Simulation summary

| Crystal | Symmetry | Functional | Result |
|---|---|---|---|
| GeSb12O20 | I23 | DFT-HSE06 | calculated direct band gap 3.80 eV; calculated fundamental gap including spin–orbit effects 3.32 eV; mass density 6.21 g/cm³; decomposition energy ΔEd (compound minus competing phases) 85 meV per atom |
| LiBe2BO4 | I-42m | DFT-HSE06 | calculated direct band gap 8.71 eV |
| Al2CuNaTe4 | C2/m | r²SCAN+rVV10 | calculated direct band gap 1.49 eV |
| CdI | P6_3/mmc | HSE06+D3 | calculated direct band gap 2.64 eV; mass density 5.58 g/cm³; decomposition energy ΔEd (compound minus competing phases) 87 meV per atom |